When Ru replacing Ga (Ru_Ga) in tetragonal ordered Ga0.5Al0.5Sb in P-4m2 (an ordered alloy, in the growth that favours it most, with chemical potentials relative to the elements of -1.3 eV for Ru and -0.41 eV for Ga) is calculated with r2SCAN+rVV10 with HSE06 band edges (remark: not checked against measurements), the formation energy at the VBM for charge state +1 is 2.73 eV, the formation energy at the VBM for charge state 0 is 3.28 eV, the formation energy at the VBM for charge state -1 is 4.15 eV, the formation energy at the VBM for charge state -2 is 5.33 eV, the formation energy at the VBM for charge state -3 is 7.20 eV and the E_form (EF at midgap) is 3.28 eV.